a GeSi6C(11-20) slab [No. 160] (thickness t = 9.2 Å) was studied in MS-PBEl, where its average DOS within approximately ±0.2 eV of the Fermi level equals 0.214 states/eV per atom.
Within HSE, H at the O position (site 1 of 5) in ScBaNaSi2O7 [No. 11] (1-in-14 replacement) is found to have a substitutional energy of 7.00 eV.
Ca3Pd [Pnma] was studied in optPBE-vdW, where its average DOS within approximately ±0.4 eV of the Fermi level equals 0.684 states/eV per atom.
Within r2SCAN+D3(BJ)-ATM, Ca at the Ba position in Al6CuPdBa2 [No. 166] (1-in-8 replacement) is found to have an average DOS within approximately ±0.4 eV of the Fermi level of 0.267 states/eV per atom.
Within r²SCAN, AgYCa2Se4 [No. 10] is found to have an E_form of -1.83 eV/atom.
Within r2SCAN+rVV10, Br at the Se position (site 3 of 5) in W3NbSe5Te3 [No. 156] (1-in-15 replacement) is found to have a substitutional energy of 1.38 eV.
a PdCoTiZr(110) slab [No. 99] (thickness t = 8.3 Å) was studied in r²SCAN, where its surface energy per unit area equals 1.70 J m⁻².
Within r²SCAN, a CdMgSeTe(010) slab [No. 9] (thickness t = 17.6 Å) is found to have a computed energy band gap of 2.25 eV.
CuCo3 [No. 156] was studied in r²SCAN (remark: doubtful: it includes the strain energy of another functional's geometry), where its E_form equals 0.04 eV/atom.
Within HSE, V substituting for Sb (3-fold site) in stibnite Sb2S3 [Pnma] (6.25% V) is found to have a computed maximum gap around the Fermi energy of 1.531 eV, a computed HOMO-LUMO energy gap ΔE_HL of 1.531 eV, a total spin magnetic moment of the cell of 2 Bohr magnetons and a maximum local spin moment of 1.887 Bohr magnetons. Experiment gives undoped Sb2S3 (Pnma) a band gap of 1.62 eV.
B at the N position (site 1 of 6) in Zr4Hf3CN6 [No. 1] (1-in-12 replacement) was studied in HSE, where its average DOS within approximately ±0.4 eV of the Fermi level equals 0.238 states/eV per atom.
The (010) surface of ZnTiN2 [Pna21] (13.0 Å film) was studied in PET-OMAD-S (machine-learned potential), where its surface energy per unit area equals 1.73 J m⁻².
Within rev-vdW-DF2, Sc2HfZr5N8 [I4/mmm] (remark: doubtful: it includes the strain energy of another functional's geometry) is found to have an E_form of -2.04 eV/atom.
Within LDA, PdCuSr2 [No. 8] (remark: doubtful: it includes the strain energy of another functional's geometry) is found to have a mixing energy relative to SrCu and SrPd in the R-3m structure of -61.14 meV per atom.
a NiIrScY(110) slab [No. 216] (thickness t = 4.6 Å) was studied in HSE, where its average DOS within approximately ±0.2 eV of the Fermi level equals 0.622 states/eV per atom.
A neutral O-site vacancy (site 2 of 3) in SnGe3O8 [No. 12] (periodic cell with 36 atoms) was studied in HSE, where its computed maximum gap around the Fermi energy equals 2.892 eV and its computed HOMO-LUMO energy gap ΔE_HL equals 2.892 eV.
AlFe2 [No. 164] was studied in LDA, where its magnetic moment equals 1.27 Bohr magnetons per atom.
Within HSE, an InAgLaSr(110) slab [No. 216] (thickness t = 8.2 Å) is found to have a computed energy band gap of 0.00 eV.
a GaIn5As2Sb4(100) slab [No. 5] (thickness t = 20.1 Å) was studied in r²SCAN, where its computed energy band gap equals 0.29 eV.
Within r²SCAN, a Zn2AgAu2Ca(10-10) slab [No. 164] (thickness t = 7.7 Å) is found to have a surface energy per unit area of 1.13 J m⁻².
Within v2-sregTM, a NbTaSc2Ge2(001) slab [No. 115] (thickness t = 7.4 Å) (remark: doubtful) is found to have an average DOS within approximately ±0.2 eV of the Fermi level of 0.982 states/eV per atom.
Ag substituting for Rh (next to 6 Lu and 3 Sn) in LuRhSn [P31m] (1 in 9) was studied in r²SCAN, where its lattice parameter a equals 7.619 angstrom, its c-axis lattice parameter equals 3.615 angstrom, its average bond length at the dopant site (9 nearest neighbors) equals 2.983 angstrom and its volume change per atom equals 0.905 %.
Neutral antisite Nb on the Ru sublattice (site 2 of 2) in Ru3Nb5 [No. 123] (periodic cell with 32 atoms) was studied in HSE, where its average DOS within approximately ±0.4 eV of the Fermi level equals 0.697 states/eV per atom.
Within r²SCAN, a Zn3Cu2Ni(101) slab [No. 123] (thickness t = 10.4 Å) is found to have a computed energy band gap of 0.00 eV.
an AlAgCoTi(110) slab [No. 99] (thickness t = 8.0 Å) was studied in r²SCAN, where its average nearest-neighbor distance equals 2.482 angstrom, its extent of the slab's atomic coordinates along the surface normal equals 6.257 angstrom and its minimum atomic pair distance r_min equals 2.314 angstrom.
Within HSE, Sn at the Al position (8-fold site) in Al4ScY3 [No. 123] (1-in-16 replacement) is found to have an average DOS within approximately ±0.4 eV of the Fermi level of 0.407 states/eV per atom.
Rh substituting for Ti in TiO2-II [Pbcn] (1 in 8) was studied in PBEsol+DMFT, where its largest paramagnetic-state d-shell local moment at long times equals 0.776 Bohr magnetons and its largest instantaneous d-shell magnetic moment equals 1.395 Bohr magnetons.
Mo2TiS3Se3 [No. 8] was studied in rVV10, where its E_form equals -0.85 eV/atom.
Within HSE, Si substituting for Pt in L12 MnPt3 [Pm-3m] (1 in 24) (remark: doubtful: the cells may be in different spin or electronic states, so their differences needn't come from the stated change) is found to have a total spin magnetic moment of the cell of 37.97 Bohr magnetons.
a GaI2(100) slab [No. 5] (thickness t = 8.2 Å) was studied in HSE12s (remark: doubtful: it includes the strain energy of another functional's geometry), where its surface energy per unit area equals 0.03 J m⁻².
NiScMg [No. 123] was studied in r²SCAN, where its average DOS within approximately ±0.2 eV of the Fermi level equals 0.646 states/eV per atom.
Within vdW-DF-cx, a neutral S vacancy (site 5 of 6) in Cd2Hg3ZnS6 [P3m1] (48-atom cell) is found to have a computed maximum gap around the Fermi energy of 0.618 eV and a computed HOMO-LUMO energy gap ΔE_HL of 0.618 eV.